Simulation summary

compound	space group	case	functional	result	measured
Y3Sc2Al3O12	Ia-3d	-	DFT-r2SCAN	heat of formation -3.71 eV/atom	-
Ag2BiBrF4	C2/m	-	DFT-HSE06	theoretical band gap E_g 2.19 eV	-
K5LaBi4Te10	I4_1/a	neutral V_Te	r2SCAN+rVV10	change in total supercell magnetisation on introducing a vacancy 0.00 Bohr magnetons	-
CsYMgSe3	Cmcm	-	r2SCAN+rVV10	crystal density 4.32 g cm⁻³; energy relative to competing phases 9 meV per atom; cohesive energy 4.35 eV/atom	-
Rb2Ba4Mn5TeO18	R-3m	-	r2SCAN+U	crystal density 5.85 g cm⁻³; energy relative to competing phases 43 meV per atom	-
MoCoSi	Ama2	-	DFT-r2SCAN	volume 12.0 Å^3/atom	-
Ba2ZnPoO6	Fm-3m	-	DFT-r2SCAN	volume 14.3 Å^3/atom	-
Al2SiO4F2	Pnma	-	DFT-HSE06	heat of formation -3.28 eV/atom	formation enthalpy -3084.5 kJ/mol (topaz, 298.15 K)
Sc2Pt2SnTe	P-4m2	-	r2SCAN+rVV10	heat of formation -1.20 eV/atom	-
Fe3Pd8	C2/m	-	DFT-r2SCAN	largest atom-resolved magnetic moment 3.53 Bohr magnetons; saturation magnetic polarisation J_s 0.90 T; unsigned degree of spin polarisation at E_F 50 %; energy by which FM order is favored over the best competing order 39 meV per magnetic atom	-
Mg15BeGe16Sb31P	P1	-	HSEsol	crystal density 4.64 g cm⁻³	-
Mg4W3TeO16	C2	-	DFT-HSE06	heat of formation -2.20 eV/atom	-
Sn7Nb12O44	P-1	(110) facet	DFT-r2SCAN	surface formation energy 1.12 J/m²	-
Sc4As2S3	P-3m1	-	r2SCAN+rVV10	volume 21.1 Å^3/atom	-
AgHg2BS4	Pmn21	-	DFT-r2SCAN	G 22 GPa; Young's modulus 58 GPa	-
pyrochlore Bi2Ir2O7	-	-	DFT-r2SCAN	volume 12.5 Å^3/atom	-